Computed values

BaMgIn [C2/m, monoclinic] was studied in DFT (r2SCAN), where its n(Ba 5p) per atom summed over filled states equals 6.0, its barycentre of the filled part of the Ba 5p band referenced to the Fermi energy equals -14.03 eV, its n(In 5s) per atom summed over filled states equals 1.5, its barycentre of the filled part of the In 5s band referenced to the Fermi energy equals -5.25 eV, its n(In 5p) per atom summed over filled states equals 3.2 and its barycentre of the filled part of the In 5p band referenced to the Fermi energy equals -1.38 eV.
Within r²SCAN+rVV10, Rb3Tl3ZnCl8 [R-3m, rhombohedral] is found to have a n(Rb 4p) per atom summed over filled states of 6.0, a centre of gravity of the occupied Rb 4p states with respect to the top of the valence band of -9.21 eV, a n(Tl 6s) per atom summed over filled states of 1.9, a centre of gravity of the occupied Tl 6s states with respect to the top of the valence band of -2.97 eV, a n(Tl 6p) per atom summed over filled states of 0.7 and a n(Zn 3d) per atom summed over filled states of 10.
Cs2MnVS4 [Fddd, orthorhombic] was studied in r²SCAN+rVV10, where its n(Cs 5p) per atom summed over filled states equals 6.0, its centre of gravity of the occupied Cs 5p states with respect to the top of the valence band equals -8.69 eV, its n(Mn 3d) per atom summed over filled states equals 5.4, its centre of gravity of the occupied Mn 3d states with respect to the top of the valence band equals -2.89 eV, its n(V 3d) per atom summed over filled states equals 3.8 and its centre of gravity of the occupied V 3d states with respect to the top of the valence band equals -2.87 eV.
CsYInTe3 [P2_1/m, monoclinic] was studied in r²SCAN+rVV10, where its n(Te 5s) per atom summed over filled states equals 1.7, its barycentre of the filled part of the Te 5s band referenced to the Fermi energy equals -10.49 eV, its n(Te 5p) per atom summed over filled states equals 4.6 and its barycentre of the filled part of the Te 5p band referenced to the Fermi energy equals -1.87 eV.
Within DFT (r2SCAN), Ca5Cu2Ag [I4/mcm, tetragonal] is found to have a n(Cu 3d) per atom summed over filled states of 9.9, a barycentre of the filled part of the Cu 3d band referenced to the Fermi energy of -3.04 eV, a n(Ag 4d) per atom summed over filled states of 9.9 and a barycentre of the filled part of the Ag 4d band referenced to the Fermi energy of -4.90 eV.
Within DFT (r2SCAN), Ce2Rh3Bi5 [Cmc2_1, orthorhombic] is found to have a n(Bi 6s) per atom summed over filled states of 1.7, a barycentre of the filled part of the Bi 6s band referenced to the Fermi energy of -11.41 eV, a n(Bi 6p) per atom summed over filled states of 3.1 and a barycentre of the filled part of the Bi 6p band referenced to the Fermi energy of -3.46 eV.
Ce2Ir4GeSi3 [P-4m2, tetragonal] was studied in DFT (r2SCAN), where its n(Ce 5d) per atom summed over filled states equals 2.4, its barycentre of the filled part of the Ce 5d band referenced to the Fermi energy equals -3.00 eV, its n(Ce 4f) per atom summed over filled states equals 1.1, its barycentre of the filled part of the Ce 4f band referenced to the Fermi energy equals -0.62 eV, its n(Ir 5d) per atom summed over filled states equals 8.0 and its barycentre of the filled part of the Ir 5d band referenced to the Fermi energy equals -3.40 eV.
In2GeTe6 [C2/c, monoclinic] was studied in r²SCAN+rVV10, where its n(Te 5s) per atom summed over filled states equals 1.8, its centre of gravity of the occupied Te 5s states with respect to the top of the valence band equals -10.84 eV, its n(Te 5p) per atom summed over filled states equals 4.2 and its centre of gravity of the occupied Te 5p states with respect to the top of the valence band equals -2.32 eV.
C14H36Cd2Cl8N6 [P-1] was studied in r²SCAN+rVV10, where its n(C 2p) per atom summed over filled states equals 2.9, its centre of gravity of the occupied C 2p states with respect to the top of the valence band equals -5.59 eV, its n(Cl 3p) per atom summed over filled states equals 5.7 and its centre of gravity of the occupied Cl 3p states with respect to the top of the valence band equals -1.83 eV.
Within DFT (r2SCAN), Sr5CaZn6 [Cmmm, orthorhombic] is found to have a n(Zn 3d) per atom summed over filled states of 10 and a barycentre of the filled part of the Zn 3d band referenced to the Fermi energy of -7.18 eV.
Within DFT (r2SCAN), Mg3Ir3Zn2B [P-62m, hexagonal] is found to have a n(Ir 5d) per atom summed over filled states of 8.3, a barycentre of the filled part of the Ir 5d band referenced to the Fermi energy of -2.93 eV, a n(Zn 3d) per atom summed over filled states of 10, a barycentre of the filled part of the Zn 3d band referenced to the Fermi energy of -7.78 eV, a n(B 2p) per atom summed over filled states of 2.7 and a barycentre of the filled part of the B 2p band referenced to the Fermi energy of -4.87 eV.
YPt6B2 [P6/mmm, hexagonal] was studied in DFT (r2SCAN), where its n(Y 4d) per atom summed over filled states equals 1.8, its barycentre of the filled part of the Y 4d band referenced to the Fermi energy equals -3.43 eV, its n(Pt 5d) per atom summed over filled states equals 8.9, its barycentre of the filled part of the Pt 5d band referenced to the Fermi energy equals -3.83 eV, its n(B 2p) per atom summed over filled states equals 2.5 and its barycentre of the filled part of the B 2p band referenced to the Fermi energy equals -5.58 eV.
LiAcUO5 [C2/c, monoclinic] was studied in DFT (r2SCAN), where its n(U 5f) per atom summed over filled states equals 2.5, its centre of gravity of the occupied U 5f states with respect to the top of the valence band equals -1.88 eV, its n(O 2p) per atom summed over filled states equals 4.6 and its centre of gravity of the occupied O 2p states with respect to the top of the valence band equals -2.08 eV.
C19H18N2O [P-1] was studied in r²SCAN+rVV10, where its n(N 2p) per atom summed over filled states equals 3.5 and its centre of gravity of the occupied N 2p states with respect to the top of the valence band equals -3.73 eV.
Within r²SCAN+rVV10, La6SbAs3P2 [C2/m, monoclinic] is found to have a n(La 5d) per atom summed over filled states of 1.9, a n(La 4f) per atom summed over filled states of 0.2, a barycentre of the filled part of the La 4f band referenced to the Fermi energy of -1.20 eV, a n(Sb 5s) per atom summed over filled states of 1.5, a barycentre of the filled part of the Sb 5s band referenced to the Fermi energy of -8.27 eV and a n(Sb 5p) per atom summed over filled states of 3.8.
RbLaSe2 [R-3m, rhombohedral] was studied in r²SCAN+rVV10, where its n(Rb 4p) per atom summed over filled states equals 6.0, its centre of gravity of the occupied Rb 4p states with respect to the top of the valence band equals -10.04 eV, its n(La 5d) per atom summed over filled states equals 1.7, its n(La 4f) per atom summed over filled states equals 0.2, its centre of gravity of the occupied La 4f states with respect to the top of the valence band equals -0.56 eV and its n(Se 4p) per atom summed over filled states equals 4.9.